r2SCAN+D3(BJ) run on BaSe2O5 (C2/c), sheet, 1 layer finished: cleavage energy = 0.36 J/m2
r2SCAN+SOC run on LaPt₄Zn (Cmmm) finished: density of states within about 0.4 eV of the Fermi level = 0.430 states/eV per atom